Simulation summary

1. PrO(NO₃) in P6̄2c, no. 190: HSE06 (remark: 4f levels left out) calculated band gap 3.23 eV
2. Cs₂SnF₄ in Cmcm, no. 63: HSE06 calculated band gap 2.71 eV
3. SiS₂ in P4₂/nmc, no. 137: HSE06+D3 calculated band gap 2.51 eV
4. TlYS₂ in R3̄m, no. 166: HSE06+D3 calculated band gap 1.99 eV